{"compound": "Ag3Cd2AsO6", "space_group": "C2/m, #12", "method": "PBEsol", "Debye temperature from elastic wave velocities [K]": 280.7}
{"compound": "Al4N2AsSb", "space_group": "P-4m2, #115", "method": "r²SCAN", "remark": "doubtful", "power reflection coefficient at 589 nm [%]": 15.05, "n(589 nm)": 1.250}